First-principles data

compound, space group, system, functional, remark, result
TaSnS2Se2, P-3m1, "Br_S, 1 out of 8", r²SCAN+D3(BJ), -, electronic density of states near the Fermi level (within about 0.4 eV) 0.404 states/eV per atom
RbKPb2Sb2, Cm, -, GW (G0W0 from r²SCAN), -, calculated E_gap 0.41 eV
TaMoReSe6, -, sheet, r²SCAN-L, -, E_vac − E_VBM 5.15 eV
PdNiF2, R-3m, "(11-20)-oriented surface, 8.6 Å thick layer", HSE06, doubtful: it includes the strain energy of another functional's geometry, surface energy 0.18 J/m²
Cu4Ag3In3Sn2, Cm, -, HSE06, -, electronic density of states near the Fermi level (within about 0.4 eV) 0.306 states/eV per atom
FeCu3O6, Cmmm, -, r²SCAN+rVV10, not the ground state, electronic density of states near the Fermi level (within about 0.4 eV) 0.389 states/eV per atom; spin polarization around the Fermi energy 4.59 %; maximum atom-resolved spin moment 3.087 Bohr magnetons
In3GaPSb3, Cm, "(010)-oriented surface, 4.4 Å thick layer", PBEsol, -, E_vac − E_VBM 4.94 eV
GaPb5STe5, P1, dopants far apart, optB88-vdW, -, calculated largest eigenvalue gap in the neighborhood of the Fermi level 0.559 eV; calculated HOMO-LUMO gap 0.559 eV
Y4SiAs2Se, I-4m2, "(100)-oriented surface, 8.6 Å thick layer", SOGGA, -, vacuum work function 3.75 eV
Sc5SbAs3S, Imm2, -, r²SCAN, -, mean nearest-neighbour (NN) distance of antimony for a coordination number of 6 2.845 Å
RuRh2Pd, P4/mmm, "Co_Ru, 1 out of 8", HSE06, -, spin polarization around the Fermi energy -0.14 %; maximum atom-resolved spin moment 2.448 Bohr magnetons
In4Al4N2AsP5, Imm2, -, PET-MAD-S 1.6 (machine-learned potential), -, GH 40.71 GPa; E_Hill 104.7 GPa; highest Γ-point phonon frequency of the simulation cell 577.3 cm^-1; ΔH_mix relative to In2Al2NAs3 (Amm2) and In2Al2NP3 (Amm2) 3.886 meV atom⁻¹; Poisson's ratio from the Hill-averaged bulk and shear moduli 0.286; calculated Vickers hardness (empirical relation) 6.147 GPa